Calculated properties

Q: What does PW6B95-D3(BJ)//ωB97X-D3(BJ) give for the RuH(PF₃)₄ + NH₃ abstraction channel of the gas-phase RuH₂(PF₃)₄ + NH₂ reaction (remark: the same calculation in ωB97M-V missed its lab check on transition metals' reaction enthalpies)?
A: The enthalpy change of the reaction at 298 K is -133.1 kJ mol⁻¹.

Q: What does r²SCAN+rVV10 give for a free-standing (001) slab of antipolar orthorhombic (Pbca) Hf₀.₅Zr₀.₅O₂ with 6 cation layers (indexed on a 10.0 × 5.2 × 5.1 Å cell, Hf and Zr in alternate planes, bare, doped with 1 Ti for Hf per 53 Å² cell, dopants in the outermost cation layer) (remark: not checked against measurements)?
A: The average ECN of Ti is 4.3, the mean titanium bond length ⟨d⟩ is 1.889 Å, the mean QTAIM charge of Ti is 2.23 e and the average bond vector change in regions remote from the dopants is 0.00 Å.